DFT results

formula; space group; system; theory; remark; net spin moment of the cell [μB]; largest spin moment on one atom [μB]
Cd3S3Se2Zn2; #8; neutral Cd vacancy (VCd) (site 1 of 3), cell size N_atoms = 30; PBE; doubtful: the moment doesn't fit the electron count, so bands are partly filled on this k-mesh; 0.679; 0.157
rocksalt CdS; #225; neutral Li at an interstitial site (Li_{i}), cell size N_atoms = 32; optB88-vdW; doubtful; 0.001; 0.000